First-principles data

Crystal, Space group, System, Functional, Remark, Result
tetragonal AlFe2Si, No. 123, ε_biax = -1.2% in the (100) plane, HSE, without LO-TO splitting, highest Γ-point phonon frequency 427 cm^-1
trigonal LuLa3O6, No. 156, P = 5 GPa, r2SCAN+SOC, -, calculated Eg (direct) 4.356 eV
tetragonal PdTaHg, No. 129, in the unit cell of HgHfPd, GGA-PBEsol, without LO-TO splitting, highest Γ-point phonon frequency 161 cm^-1
tetragonal MgCd4S5, No. 119, -, SevenNet-l3i5 (machine-learned potential), -, cell volume per atom 25.5 Å³/atom
trigonal Ge2S2SeTe, No. 156, -, DFT-LDA, -, cell volume per atom 20.9 Å³/atom
monoclinic In4SSe, No. 12, -, rVV10, -, mean distance between the indium site and the 3 closest atoms 2.957 angstrom
Mg4Mn4Si3Ge, I4mm, -, r2SCAN+rVV10, not the ground state, cell volume per atom 15.8 Å³/atom
half-Heusler CoMnTe, -, under uniaxial strain of +3% in the [111] direction, rMS-RPBEl, -, magnetization M 1.33 Bohr magnetons per atom